Simulation summary

Calculations on BaAu3In in I4mm with DFT-r2SCAN yield a volume per atom of 25.7 A^3/atom.
Calculations on HfMo2Se2Te4 in P-6m2 with r²SCAN+rVV10 yield a volume per atom of 26.4 A^3/atom.
Calculations on Ba4AsBr4Cl in Immm with PET-OMat-S (machine-learned potential) yield a volume per atom of 40.8 A^3/atom.
With optPBE-vdW, we obtain for Ir2SnGeSe8 in P-1 a volume per atom of 23.8 A^3/atom.